DFT results

We ran r2SCAN on intermetallic Lu5Hf2Bi5 (space group P4/mmm) and found that its net magnetic moment is 0.00 μB per atom.
When ClCoH5N2 (space group P1) is calculated with r2SCAN+rVV10, the net magnetic moment is 0.00 μB per atom.
We ran r2SCAN on Mn2OIBr (space group I4mm) and found that its largest atomic moment is 3.96 μB, its magnetisation is 0.00 T and its lead of parallel spins over the best other order is -156.9 meV per magnetic atom.
When C2GeLi2N4 (space group P-3m1) is calculated with r2SCAN+rVV10, the density is 2.64 g/cm³, the energy above competing phases is 222 meV/atom and the cohesive energy is 4.93 eV/atom.
We ran PBE on double perovskite strontium copper tellurate and found that its net magnetic moment is 0.10 μB per atom.
When AgHgMo2F16 (silver mercury molybdenum fluoride) (space group P-1) is calculated with r2SCAN+U, the density is 4.14 g/cm³ and the energy above competing phases is 53 meV/atom.
We ran r2SCAN on intermetallic ScMgCo4 (space group F-43m) and found that its net magnetic moment is 0.94 μB per atom.
When Br3I3LaLi3 (space group P1) is calculated with r2SCAN+rVV10, the volume is 31.2 Å³ per atom.
We ran r2SCAN on intermetallic MnNi4Pt (space group Amm2) and found that its volume is 11.9 Å³ per atom.
When KCu2F7 (space group I4/mmm) is calculated with r2SCAN, the largest atomic moment is 1.02 μB, the magnetisation is 0.00 T and the lead of parallel spins over the best other order is -107.2 meV per magnetic atom.
When KI2 (potassium iodide) (space group Cmme) is calculated with r2SCAN, the density is 3.62 g/cm³, the energy above competing phases is 137 meV/atom, the cohesive energy is 2.13 eV/atom and the states at Fermi level is 0.51 per eV per atom.
When CaCoIr2Si2 (calcium cobalt iridium silicide) (space group Cmmm) is calculated with r2SCAN, the volume is 15.2 Å³ per atom.
We ran HSE06 on Na6MgF8 (space group Fm-3m) and found that its theoretical band gap is 8.74 eV.
We ran r2SCAN on CsLuMo2O8 (cesium lutetium molybdenum oxide) (space group P-3m1) and found that its formation energy is -2.62 eV per atom.
When MgSiF6 (magnesium hexafluorosilicate) (space group P21/c) is calculated with G0W0 from r2SCAN, the least direct gap by G0W0 from r2SCAN is 13.69 eV and the excess of the least direct gap over the band gap by G0W0 from r2SCAN is 0.00 eV.
We ran r2SCAN+rVV10 on NaCl·H2O (space group Pmma) and found that its bulk modulus is 25 GPa.
When NaMgF3 (sodium magnesium fluoride) (space group P4/mbm) is calculated with HSE06, the theoretical band gap is 8.82 eV.
We ran r2SCAN+rVV10 on intermetallic LiCa4 (space group R-3m) and found that its density is 1.43 g/cm³, its energy above competing phases is 57 meV/atom, its cohesive energy is 2.05 eV/atom and its states at Fermi level is 1.23 per eV per atom.
We ran PBE on intermetallic Ta4WNi2Os (space group Pmma) and found that its density is 16.22 g/cm³, its energy above competing phases is 11 meV/atom, its cohesive energy is 7.65 eV/atom and its states at Fermi level is 0.40 per eV per atom.
We ran r2SCAN on K2BeS2 (space group P21/c) and found that its formation energy is -1.32 eV per atom.
When As2K5N9O4 (space group Cm) is calculated with r2SCAN+rVV10, the net magnetic moment is 0.00 μB per atom.
When BCo3Ni3P2 (space group P-62m) is calculated with r2SCAN, the net magnetic moment is 0.25 μB per atom.
We ran r2SCAN+U on FFe2O5V (space group Cc) and found that its volume is 10.4 Å³ per atom.
When 4H-tin diselenide is calculated with optB86b-vdW, the net magnetic moment is 0.00 μB per atom.